* monoclinic Al1 Cl6 Ga1 in C2: PBE+D3(BJ) ε_∞ (isotropic average) 3.319, directionally averaged long-wavelength refractive index 1.822
* defect chalcopyrite CdIn2Se4: DFT (PBE) (remark: doubtful) ε_∞ (isotropic average) 7.509, directionally averaged long-wavelength refractive index 2.740